DFT results

Formula & Symmetry & Case & Theory & Result \\
\hline
Pb4SnS5 & I4/mmm & (100) slab, 8.5 Å thick film & HSEsol & valence band maximum below the vacuum level 4.91 eV \\
scandium monotelluride (ScTe) & P63/mmc & Y on the Sc site, 25% Y-doped & LDA & density of states within about 0.4 eV of the Fermi energy 0.522 states/eV per atom \\